Q: What does GGA-PBEsol give for orthorhombic HfO6Sr2Zr (Pmna)?
A: The lattice constant a is 5.778 Å, the lattice constant b is 8.118 Å, the lattice constant c is 5.798 Å, the density is 6.606 g/cm³, the mean distance to the nearest neighbour is 2.158 Å and the mean distance from Zr to its 6 nearest neighbours is 2.086 Å.